{"compound": "a-InGaZnO (In:Ga:Zn = 1:3:6)", "system": "Ga atom (bonded to 5 O at 1.88 to 2.06 Å), defect-free quenched configuration #3", "method": "LAK on r²SCAN geometries", "remark": "such values missed their lab check; a learned potential made the glass", "NQCC C_Q for Ga-71 [MHz]": -6.7}
{"compound": "a-InGaZnO (In:Ga:Zn = 4:2:3)", "system": "Ga atom (bonded to 4 O; 2.70 Å from the defect) at interstitial H (charge +1; as a hydroxyl; nearest metals In at 2.7 Å, Ga at 2.7 Å, In at 2.8 Å, In at 2.8 Å and Ga at 3.2 Å)", "method": "HSE06 on r²SCAN geometries", "remark": "such values missed their lab check; a learned potential made the glass", "NQCC C_Q for Ga-71 [MHz]": 10.2}
{"compound": "a-InGaZnO (In:Ga:Zn = 2:1:1)", "system": "Ga atom (bonded to 4 O; to 5 O without the defect; 3.64 Å from the defect) at interstitial H (charge -1; as a hydroxyl; nearest metals Ga at 2.4 Å, Ga at 2.7 Å, In at 2.7 Å, Ga at 2.8 Å and Ga at 3.1 Å)", "method": "DFT (r2SCAN)", "remark": "such values missed their lab check; a learned potential made the glass; the structure isn't a minimum in HSE06; it may ionize in a larger cell; metals trap two of the electrons, and in HSE06 such forms are almost never as stable as charge +1", "NQCC C_Q for Ga-71 [MHz]": 20.0, "EFG tensor asymmetry": 0.41}
{"compound": "a-InGaZnO₄ obtained at a quenching rate of 270 K ps⁻¹", "system": "Ga atom (bonded to 5 O; to 4 O without the defect; 3.69 Å from the defect) at an O vacancy holding two H (charge 0; as two H on metals; the missing O was bonded to 1 In, 1 Ga and 2 Zn; nearest metals Ga at 1.9 Å, Zn at 2.1 Å, Zn at 3.1 Å, In at 3.3 Å and In at 3.4 Å)", "method": "LAK on r²SCAN geometries", "remark": "such values missed their lab check; a learned potential made the glass; includes a lasting rearrangement of the glass", "NQCC C_Q for Ga-71 [MHz]": 11.4}